Computed values

GeO (Pmma) | mBEEF (remark: doubtful) | median of the optical transition energies 1.176 eV
Ta4V5 (I4/mmm), on the lattice of Ta4Nb5 | PET-OMAD-S (machine-learned potential) | Hill shear modulus 21.26 GPa | Young's modulus (Voigt–Reuss–Hill average) 59.85 GPa | elastic stiffness constant C11 159.0 GPa | elastic stiffness constant C12 83.62 GPa | elastic stiffness constant C13 83.13 GPa | elastic stiffness constant C33 156.5 GPa
Ag3Sn5 (Pmmm) | vdW-DF3-opt2 (remark: doubtful: it includes the strain energy of another functional's geometry) | E_form 0.06 eV per atom
FeNi2Se4 (C2/m), spins parallel | DFT-HSE06 | maximum local spin moment 2.788 Bohr magnetons
Ba2CoHgO4 (P2/m) | DFT-PBEsol | E_form -1.65 eV per atom
Pb5CdSeTe5 (P3m1) | DFT-HSE06 | V/N 32.6 Å3/atom
Cs2UCl6 (P-3m1) | HSEsol | net magnetic moment μ 0.22 μB per atom
Ru2NiSn (P4/mmm) | PBEsol+SOC | N(E) within ~0.2 eV of E_F 0.733 states/eV per atom
Sr2CuF8 (C2/m) | HSE12 | maximum local spin moment 0.587 Bohr magnetons
Sn2GePb (I-42d) | SevenNet-0 (machine-learned potential) | V/N 35.6 Å3/atom
WInO4 (P-3m1), -3% biaxial strain in the (10-10) plane | r2SCANh | calculated energy gap 4.61 eV
Hf2FePdP2 (P-4m2) | B1WC | calculated minimum vertical band gap 2.107 eV
CsAlS2 (C2/c), -1.5% uniaxial strain along [010] | DFT-PBEsol | V/N 29.8 Å3/atom
Mn4Ni5 (I4/mmm) | r2SCAN+rVV10 (remark: not the ground state) | V/N 12.0 Å3/atom
V2ReS6 (Cm) | vdW-DF-cx | calculated energy gap 0.00 eV
scheelite CaWO4, +3% biaxial strain in the (100) plane | DFT-HSE06 | calculated energy gap 5.51 eV